First-principles data

crystal  symmetry  system  method  remark  result
BePbZn₆S₈  Cm  neutral beryllium antisite on the zinc site (Be(Zn)) (site 3 of 6), 32-atom cell, from the pure elements  GAM  doubtful: it includes the strain energy of another functional's geometry  formation energy E_f 0.41 eV
Co₂Ni₂GeSi₃  Fmm2  (110) face, 6.6 Å film  HISS  doubtful: it includes the strain energy of another functional's geometry  surface formation energy 1.09 J/m2
eta-Mn3N2  I4/mmm  (110) surface, 7.9 Å film  HSEsol  not the ground state; doubtful: it includes the strain energy of another functional's geometry  surface formation energy 0.67 J/m2
W₃B  Cmcm  neutral interstitial hydrogen atom (Hᵢ), 24-atom cell  DFT (r2SCAN)  -  average DOS within approximately ±0.4 eV of the Fermi level 0.464 states/eV per atom
MnRh2Al  Fm-3m  Ni substituting for Mn, 1 in 8  WC  -  average DOS within approximately ±0.4 eV of the Fermi level 0.596 states/eV per atom; spin polarisation near the Fermi level 58.29 %; cell spin magnetic moment 30.3 μ_B; highest spin magnetic moment among all atomic sites 3.421 μ_B
DyCoGa₅  P4/mmm  -  DFT (r2SCAN)  doubtful: the cells may be in different spin or electronic states, so their differences needn't come from the stated change  average DOS within approximately ±0.4 eV of the Fermi level 0.784 states/eV per atom; spin polarisation near the Fermi level -64.08 %; highest spin magnetic moment among all atomic sites 4.858 μ_B
Au₄FBr₃  Cmm2  neutral fluorine vacancy defect (Vac(F)), 32-atom cell, from the pure elements  rev-vdW-DF2  doubtful: it includes the strain energy of another functional's geometry  formation energy E_f 2.51 eV
InTaOBr₄  C2  two-dimensional (2D) nanosheet, 4 layers  hybrid DFT (HSE06)  -  CBM depth below vacuum 4.99 eV
Lu₄PtCd  F4̄3m  neutral cadmium interstitial (Cdᵢ), 24-atom cell  SOGGA  -  calculated energy separation between the highest filled and lowest empty states 0.000 eV
Co₄Pt₃Ni  Immm  -  EAM (force field)  -  B0 209 GPa
VZn₂Ga  P4/mmm  neutral zinc antisite on the gallium site (Zn(Ga)), 32-atom cell, from the pure elements  PET-OMat-S (machine-learned potential)  -  formation energy E_f 0.17 eV
Ta₄GeS₇  Cm  close pair  hybrid DFT (HSE06)  -  average DOS within approximately ±0.4 eV of the Fermi level 0.412 states/eV per atom
ScZrRuIr  F4̄3m  hafnium on the scandium site (Hf(Sc)), 1 in 8  BLYP  -  average DOS within approximately ±0.4 eV of the Fermi level 0.467 states/eV per atom
KH₂CoPO₅  Pmn2₁  silicon on the phosphorus site (Si(P)), 1 in 4  hybrid DFT (HSE06)  doubtful: the cell isn't fully relaxed  calculated largest spacing between adjacent energy levels near the Fermi level 1.837 eV; calculated energy separation between the highest filled and lowest empty states 1.837 eV; cell spin magnetic moment 13 μ_B; highest spin magnetic moment among all atomic sites 3.151 μ_B
FeCoPd₄  P4/mmm  (101) face, 10.5 Å film  GAM  -  average DOS within approximately ±0.2 eV of the Fermi level 0.990 states/eV per atom; spin polarisation near the Fermi level -74.59 %; highest spin magnetic moment among all atomic sites 3.257 μ_B
RhPoBr  -  neutral bromine vacancy defect (Vac(Br)) in a sheet, 36-atom cell, from the pure elements  DFT (LDA)  doubtful: it includes the strain energy of another functional's geometry  formation energy E_f 2.88 eV